crystal	symmetry	system	method	remark	substitution energy [eV]
Cu2HgSnSTe3	Cm	In substituting for Hg, 1 in 4	r2SCAN+SOC	doubtful: it includes the strain energy of another functional's geometry	-0.16
GaAl3P2Sb2	Cm	Si substituting for P (next to 2 Al and 2 Ga), 1 in 12	DFT (PBEsol)	doubtful	1.42